DFT results

Calculations on a neutral yttrium monovacancy (V_Y) in rhombohedral Cl6Li2RbY [R-3] (40-atom cell, μi = μi(pure element)) with WC (remark: doubtful: it includes the strain energy of another functional's geometry) yield a formation energy of 13.10 eV. With MS0, we obtain for a neutral Zr-on-Pt antisite (next to 6 Te) in ZrPt2S2Te4 [P3m1] (36-atom cell, from the pure elements) (remark: doubtful: it includes the strain energy of another functional's geometry) a formation energy of -0.51 eV. Calculations on neutral interstitial platinum (Pt_i) in trigonal Bi2PtSc6 [P31m] (27-atom cell, μi = μi(pure element)) with MS-PBEl (remark: doubtful: it includes the strain energy of another functional's geometry) yield a formation energy of -0.48 eV. Calculations on a neutral tin-on-magnesium antisite defect (Sn_Mg) (site 1 of 2) in monoclinic Mg2O4SnZn [Pm] (32-atom cell, μi = μi(pure element)) with DFT-PBEsol yield a formation energy of 3.51 eV. Calculations on a neutral fluorine monovacancy (V_F) (site 2 of 3) in monoclinic F5Li2MoO [Cm] (27-atom cell, μi = μi(pure element)) with DFT (LDA) (remark: doubtful: it includes the strain energy of another functional's geometry) yield a formation energy of 5.73 eV. Calculations on a neutral ruthenium-on-rhodium antisite defect (Ru_Rh) (next to 12 Rh) in cubic Rh7Ru [Fm-3m] (supercell size: 32 atoms, chemical potential limit: Rh-rich) with DFT-HSE06 (remark: doubtful: it includes the strain energy of another functional's geometry) yield a formation energy of -0.19 eV. With r2SCAN+D3(BJ), we obtain for a neutral H interstitial in Zr3SeTe5 [P3m1] (36-atom cell, from the pure elements) a formation energy of 0.94 eV. Calculations on neutral interstitial calcium (Ca_i) in hexagonal CaFe2Ni3 [P6/mmm] (36-atom cell, μi = μi(pure element)) with DFT-PBEsol yield a formation energy of 0.96 eV. Calculations on neutral interstitial aluminum (Al_i) in trigonal AlGa2N3 [P31m] (36-atom cell, μi = μi(pure element)) with DFT (LDA) (remark: doubtful: it includes the strain energy of another functional's geometry) yield a formation energy of 7.84 eV. Calculations on a neutral magnesium monovacancy (V_Mg) (next to 10 Mg and 2 Y) in hexagonal Mg14MnY [P-6m2] (32-atom cell, μi = μi(pure element)) with MACE-MPA-0 (machine-learned potential) yield a formation energy of 0.57 eV. Calculations on a neutral potassium monovacancy (V_K) in monoclinic C4CsKN4Ni [C2/c] (44-atom cell, μi = μi(pure element)) with DFT (LDA) (remark: doubtful: it includes the strain energy of another functional's geometry) yield a formation energy of 4.96 eV. With PET-OMat-S (machine-learned potential), we obtain for a neutral silicon-on-gold antisite defect (Si_Au) in tetragonal AuBaIn2Si [I4mm] (25-atom cell, μi = μi(pure element)) a formation energy of 1.45 eV.